Simulation summary

r2SCAN+rVV10 on rescaled rev-vdW-DF2 geometries run on Hf substituting for one Al atom in the top layer of Al/Ir-terminated IrAl(110) (remark: the same calculation in rev-vdW-DF2 missed its lab check on pure metals) finished: E_sub (Hf replacing Al, solid Hf and Al as references) = -0.44 eV, energy of the impurity at this site relative to the same kind of site 4.4 Å deep (negative means more stable here) = -0.81 eV